{"compound": "ordered Sr0.25Ca0.75S", "space_group": "P4/mmm", "method": "r2SCAN", "calculated Eg^dir [eV]": 2.831}
{"compound": "ordered Sn0.5Ge0.25Si0.25O2", "space_group": "C2/m", "method": "HSE06", "calculated Eg^dir [eV]": 3.458}